At the r2SCAN level, monoclinic CoTiNi2Ge4 (Pm, No. 6) (under biaxial strain of +1% in the (100) plane) shows an electronic DOS in a window of about ±0.2 eV centered on the Fermi energy of 0.465 states/eV per atom.